First-principles data

One impact of a neutral 50 eV Ar atom on GaN(0001) covered with ¾ Cl per top-layer Ga (perpendicular impact 0.1 Å from the topmost atom (Cl), trajectory 0.13 Å from Cl at +2.1 Å relative to the top and 0.40 Å from Ga at the top, substrate T = 0 K, depth referenced to the highest host atom, negative values above it) was studied in r2SCAN molecular dynamics (remark: one trajectory, not a mean), where its gain in potential energy (at 42.9 fs) equals 12.14 eV, its gain in potential energy (at 62.2 fs) equals 20.73 eV, its gain in potential energy (at 82.4 fs) equals 24.65 eV, its gain in potential energy (at 103.3 fs) equals 31.45 eV, its gain in potential energy (at 124.3 fs) equals 31.50 eV and its gain in potential energy (at 165.5 fs) equals 29.02 eV.
Within hybrid DFT (HSE06), an N vacancy near the interface of SiO2 on Si3N4 (model 2) (2.2 Å into the amorphous Si3N4 from interface 2, at a site bonded to 3 Si) (remark: one site in one model; this method missed its lab check) is found to have a transition level above valence band of amorphous Si3N4 (+1/-1) of 2.84 eV, a transition level below conduction band of amorphous Si3N4 (+1/-1) of 1.60 eV, a transition level above valence band of amorphous SiO2 (+1/-1) of 5.46 eV and a transition level below conduction band of amorphous SiO2 (+1/-1) of 2.01 eV.
An O atom (bonded to 3 Ga; 3.95 Å from the defect) at interstitial H (charge -1; as a hydroxyl; nearest metals Zn at 2.4 Å, Ga at 2.5 Å, In at 2.6 Å, Zn at 2.7 Å and Zn at 2.7 Å) in In-Ga-Zn oxide (amorphous, 1:4:1 metal atomic ratio) was studied in DFT (r2SCAN) (remark: not checked against measurements; a learned potential made the glass; it may ionize in a larger cell; metals trap two of the electrons, and in HSE06 such forms are almost never as stable as charge +1; without the cell's charged background, about 0.2 eV higher per unit of positive charge; with the core hole its sign may differ), where its initial-state O 1s binding-energy shift (relative to its element's mean in the defect-free film) equals -0.18 eV and its initial-state O 1s binding-energy shift (relative to the same atom without the defect) equals -0.15 eV.
An O atom (neighbours Ga at 1.88 Å (which has 3 O), Ga at 1.92 Å (5 O), Ga at 1.93 Å (5 O); 2.91 Å from the defect) at an O vacancy with one H 2.8 Å away (charge -1; as H on metal; the missing O was bonded to 3 Ga; the metals nearest to the vacant site are Ga at 1.5 Å, Ga at 1.7 Å, Ga at 2.2 Å, Ga at 3.2 Å and Ga at 3.3 Å) in a-InGaO (In:Ga = 1:5) was studied in HSE06 ΔSCF on r2SCAN geometries (remark: not checked against measurements; a learned potential made the glass; metals trap two of the electrons, and in HSE06 such forms are almost never as stable as charge +1; without the cell's charged background, about 0.2 eV higher per unit of positive charge), where its core-level O 1s binding-energy shift (relative to its element's mean in the defect-free film) equals -0.68 eV.
Ga-on-As substitution close to the Al2O3/In0.5Ga0.5As(001) interface, In0.5Ga0.5As cation-terminated (IF 1, upper cation-terminated (001) In0.5Ga0.5As face against Al2O3, depth 8.0 Å in In0.5Ga0.5As, NN: 2 Ga, 2 In) was studied in hybrid DFT (HSE06) (remark: one site in one model; this method missed its lab check), where its vertical level above valence band of In0.5Ga0.5As (charge 0 to -1) equals 0.73 eV, its relaxation energy after the vertical transition (charge 0 to -1) equals 0.28 eV, its vertical level above valence band of In0.5Ga0.5As (charge -1 to 0) equals 0.21 eV, its relaxation energy after the vertical transition (charge -1 to 0) equals 0.24 eV and its mass-weighted displacement ΔQ between the charge states (0/-1) equals 5.2 amu^½ Å.
Within B3LYP-D4/C-PCM, the reaction in which H2SO5 in water oxidizes the silicon–germanium bond of the SiGe model cluster Si(GeH3)2(OH)-GeH3 (stepwise oxidation by 1 molar preassociated etchant with 3 added explicit waters) (remark: this method missed its lab check; ωB97M-V's barriers for Ge and SiGe are far above those from measured etch rates) is found to have a Gibbs energy rise at 25 °C (between the two points that set ωB97M-V's barrier) of 73.1 kJ/mol.
Within r2SCAN+rVV10, an unsupported (001) nanosheet comprising 6 cationic layers of orthorhombic Pca21-ZrO2 (polar axis along c, 1×2 supercell (53 Å²) with 2 OH⁻ adsorbed on the positive surface and 2 H⁺ on the negative surface, 2 Ga substituting for Zr and 1 oxygen vacancy, dopants in the outermost cation layer of the negative polar surface) (remark: not checked against measurements; sensitive to the arrangement of H) is found to have a change on doping in the vacuum-level step (polarization's positive face minus polarization's negative face) of 0.17 eV.
the SiH3Cl adsorbate on the NiSi(111) slab with mixed Ni–Si termination and a pre-existing adlayer of 8.6 CO units per nm² (1.16 nm² surface supercell) was studied in rev-vdW-DF2 (remark: this method missed its lab check on clean surfaces; the surface itself rearranges), where its adsorption energy (negative if bound) equals -0.40 eV and its change in adsorption energy from the clean surface (positive if weaker) equals -0.05 eV.